{"formula": "BaMgAsH", "sg": "P3m1, no. 156", "case": "Ge replacing As, substitution level 1/9", "xc": "r2SCAN", "total magnetic moment per cell [Bohr magnetons]": 1, "maximum spin magnetic moment on a single atom [Bohr magnetons]": 0.349}